Computed values

SiHBr2 on tetragonal WSi2(112) with Si termination | optB88-vdW//rev-vdW-DF2 (remark: the same calculation in rev-vdW-DF2 missed its lab check; some starts fell apart, so it may be short-lived) | formation energy w.r.t. HBr(g) + SiH4(g) + H2(g) -2.81 eV
COOH adsorbed on the Mo(321) surface | optB88-vdW//rev-vdW-DF2 (remark: the same calculation in rev-vdW-DF2 missed its lab check) | formation energy w.r.t. H2O(g) + CH4(g) + H2(g) 0.31 eV
MoF adsorbate on the mixed molybdenum/nitrogen termination of beta-Mo2N(001) | rev-vdW-DF2 (remark: this method missed its lab check) | formation energy relative to Mo(s), HF(g) and H2(g) -0.13 eV
interstitial H near the interfaces of the Si(001)/SiO2/Hf0.5Zr0.5O2 stack, 1.4 Å into the amorphous Hf0.5Zr0.5O2 from interface 3, the second interface of SiO2 with Hf0.5Zr0.5O2, bonded to 1 O at charge +1, bonded to 2 Hf + 1 Zr at charge -1, Fermi level at the VBM of Si, against H2 molecules | r²SCAN (remark: one site in one model; includes a wider rearrangement of the stack; its depth differs with its charge; not checked against measurements) | formation energy of the -1 charge state 0.53 eV
SiH2I/TiSi2(021) adsorption system (C49 phase, Si outermost layer, axes ordered a < c < b) | rev-vdW-DF2 (remark: this method missed its lab check) | formation energy w.r.t. SiH4(g) + HI(g) + H2(g) -1.76 eV
substitutional N at the O site in low-density amorphous InGaZnO4 (ρ = 5.53 g/cm³), Fermi energy at the conduction band edge, ½N2 and ½O2 reference states, O site formerly bound to Ga (1.86 Å), Zn (1.96 Å), In (2.11 Å) | HSE06 (relaxed in HSE06) (remark: a learned potential made the glass; not checked against measurements, and a related check on crystals missed; one site in one model) | energy required to form the defect in charge state +1 5.39 eV | energy required to form the defect in charge state 0 4.49 eV | energy required to form the defect in charge state -1 3.59 eV
Ru(C2H5)(CO) adsorbed on the Ru(10-15) surface | RPBE//rev-vdW-DF2 (remark: the same calculation in rev-vdW-DF2 missed its lab check) | ΔE_form (ref. Ru(s), CH4(g), H2O(g), H2(g)) 2.84 eV
substitutional nitrogen impurity (N_O) in amorphous In-Ga-Zn-O of composition In:Ga:Zn = 1:2:1, O site, pre-defect bonds 1.87/1.91 Å to Zn and 1.99 Å to In, E_F = E_C, vs. ½N2 and ½O2 | HSE06 (relaxed in HSE06) (remark: a learned potential made the glass; not checked against measurements, and a related check on crystals missed; one site in one model) | energy required to form the defect in charge state -1 3.47 eV
Si(ads) on Rh(111) with an existing SiCl coverage of 7.0 nm⁻², surface cell area 1.01 nm² | optB88-vdW//rev-vdW-DF2 (remark: the same calculation in rev-vdW-DF2 missed its lab check on clean surfaces) | energy of formation from SiH4(g) and H2(g) -1.13 eV | change in adsorption energy relative to the clean surface (positive = weaker binding) 0.25 eV
H(ads) on Ir(111) with an existing CH coverage of 3.9 nm⁻², surface cell area 1.03 nm² | RPBE//rev-vdW-DF2 (remark: the same calculation in rev-vdW-DF2 missed its lab check on clean surfaces) | E_form (ref. H2(g)) -0.29 eV | change in adsorption energy relative to the clean surface (positive = weaker binding) 0.09 eV
CH3CH2CHC adsorbed on Al/Rh-terminated RhAl(110) | rev-vdW-DF2 (remark: this method missed its lab check) | energy of formation from CH4(g) and H2(g) 3.59 eV
substitutional N on the O site in amorphous In-Ga-O (In:Ga = 1:2), O site originally coordinated by three Ga at 1.87, 1.88 and 2.04 Å, Fermi level at the CBM, relative to ½N2 and ½O2 | DD-PBE0 (remark: a learned potential made the glass; not checked against measurements, and a related check on crystals missed; a single hole may be bound too weakly; one site in one model) | energy required to form the defect in charge state 0 4.37 eV
interstitial N2 in amorphous InGaZnO_x (In:Ga:Zn = 2:3:1), averaged over sites adjacent to voids, E_F at the CBM, relative to N2 gas | DD-PBE0 (remark: a learned potential made the glass; not checked against measurements; without dispersion) | energy required to form the defect in charge state 0 1.28 eV
ScI2(ads) on the mixed Sc–Si termination of ScSi(010) (unit cell edges c < a < b) | rev-vdW-DF2 (remark: this method missed its lab check) | formation energy relative to Sc(s), HI(g) and H2(g) -5.05 eV
substitutional N on the O site in amorphous Ga-Zn-O (Ga:Zn = 2:1), O site, pre-defect bonds 1.84/1.88 Å to Ga and 1.96 Å to Zn, E_F = E_C, vs. ½N2 and ½O2 | r²SCAN (remark: a learned potential made the glass; not checked against measurements, and a related check on crystals missed; a single hole may be bound too weakly; one site in one model) | energy required to form the defect in charge state 0 4.74 eV
+2 charge state of the peroxide created when holes self-trap in amorphous 5:1:3 In-Ga-Zn oxide, on atoms within a few Å of an O site at the top of the valence band, originally bonded to Zn at 1.98 Å, Ga at 1.99 Å, Zn at 2.16 Å, In at 2.16 Å, Fermi level at the conduction band minimum, against the perfect film | r²SCAN (remark: a learned potential made the glass; not checked against measurements, and a related check on crystals missed; one site in one model; the holes would rather be in the valence band) | energy required to form the defect in charge state +2 2.15 eV
Ni(cyclo[C(CHCH3)CHCHCHCH])(EtCp) adsorbed on Ni/Si-terminated NiSi(111) | RPBE//rev-vdW-DF2 (remark: the same calculation in rev-vdW-DF2 missed its lab check; some starts fell apart, so it may be short-lived) | formation energy relative to Ni(s), CH4(g) and H2(g) 16.64 eV
NHN adsorbed on the W(110) surface | rev-vdW-DF2 (remark: this method missed its lab check) | energy of formation from NH3(g) and H2(g) -0.39 eV
interstitial F in amorphous In-Ga-Zn oxide (In:Ga:Zn = 3:2:1), at a site where it rests at charge -1 as a fluoride ion, with F bonded to Ga at 1.91 Å, In at 2.49 Å, Fermi level at the conduction band minimum, against ½F2 | DD-PBE0 (remark: a learned potential made the glass; not checked against measurements; one site in one model) | energy required to form the defect in charge state -1 -3.73 eV
substitutional fluorine impurity (F_O) in amorphous In-Ga-Zn-O of composition In:Ga:Zn = 4:2:3, O site with nearest neighbors before doping at 1.92, 1.99, 2.00 Å (Zn) and 2.17 Å (In), E_C − E_F = 0, energies referred to ½F2 and ½O2 | HSE06 (relaxed in HSE06) (remark: a learned potential made the glass; not checked against measurements; one site in one model; includes a lasting rearrangement of the glass; the glass itself moved as HSE06 relaxed it) | energy required to form the defect in charge state -1 0.44 eV
substitutional N on the O site in amorphous In-Zn-O (In:Zn = 1:2), former O site (4 × In, originally 2.11, 2.13, 2.26, 2.32 Å), E_F at CB edge, vs. 1/2 N2 and 1/2 O2 | DD-PBE0 (remark: a learned potential made the glass; not checked against measurements, and a related check on crystals missed; one site in one model) | energy required to form the defect in charge state -1 3.48 eV
CH3NC(CH2)NCH3* on CoSi2(111) (Si-terminated) with 5.4 Cl per nm² pre-adsorbed, surface cell area 1.12 nm² | r2SCAN+rVV10//rev-vdW-DF2 (remark: the same calculation in rev-vdW-DF2 missed its lab check on clean surfaces; the surface itself rearranges; the layer has a lower arrangement that the search missed) | formation energy w.r.t. CH4(g) + NH3(g) + H2(g) 3.06 eV | change in adsorption energy relative to the clean surface (positive = weaker binding) -0.95 eV
amorphous indium gallium zinc oxide (In:Ga:Zn = 1:3:2 in atomic ratio) with interstitial oxygen, at a site where it rests at charge 0 as a peroxide ion, with O bonded to Ga at 1.87 Å, Zn at 2.07 Å, and O bonded to In at 2.19 Å, In at 2.25 Å, Fermi level at the conduction band minimum, against ½O2 | HISS (remark: a learned potential made the glass; not checked against measurements, and a related check on crystals missed; a single hole may be bound too weakly; one site in one model) | energy required to form the defect in charge state -1 0.08 eV
N(CH3)2 on the Al/Sc-terminated (111) surface of Al3Sc | r2SCAN+rVV10//rev-vdW-DF2 (remark: the same calculation in rev-vdW-DF2 missed its lab check) | formation energy w.r.t. CH4(g) + NH3(g) + H2(g) 1.32 eV